First-principles data

We ran mBEEF on Ru₄TiSi₂Ge (No. 47) and found that its formation energy per atom is -0.69 eV atom⁻¹.
We ran r2SCAN+rVV10 on a freestanding sheet of Au₂MgF₈ (No. 12) (1-layer) and found that its formation energy per atom is -1.85 eV atom⁻¹.
We ran AM05 on ordered Na₂Al₀.₅Ga₀.₅F₅ (No. 12) (remark: doubtful: it includes the strain energy of another functional's geometry) and found that its formation energy per atom is -2.95 eV atom⁻¹.
When Pb₃CaO₂Po₂ (No. 74) is calculated with PBEsol, the formation energy per atom is -0.93 eV atom⁻¹.
We ran PBEsol on NiCs₂Br₅ (No. 107) and found that its formation energy per atom is -1.22 eV atom⁻¹.
When K₂RbH₂F (No. 139) is calculated with HSE06, the formation energy per atom is -1.06 eV atom⁻¹.
We ran BEEF-vdW on Ni₂Pt₂CoSi₄ (No. 156) (remark: doubtful: it includes the strain energy of another functional's geometry) and found that its formation energy per atom is -0.25 eV atom⁻¹.
When PtSbSe (Pmn21) is calculated with r2SCAN, the formation energy per atom is -0.45 eV atom⁻¹.
When ordered Hg₀.₅Mg₀.₅Te (No. 160) is calculated with revTPSS (remark: doubtful: it includes the strain energy of another functional's geometry), the formation energy per atom is -0.49 eV atom⁻¹.
We ran PET-OMat-S (machine-learned potential) on ordered Hf₀.₅Zr₀.₂₅Ti₀.₂₅Se₂ (No. 10) (remark: doubtful: it includes the strain energy of another functional's geometry) and found that its formation energy per atom is -1.27 eV atom⁻¹.
We ran SevenNet-l3i5+D3(BJ) (machine-learned potential) on CsTlF2 (C2/m) and found that its formation energy per atom is -2.27 eV atom⁻¹.
We ran HSE06 on Ga₄B₂N₄AsP (No. 8) and found that its formation energy per atom is -0.37 eV atom⁻¹.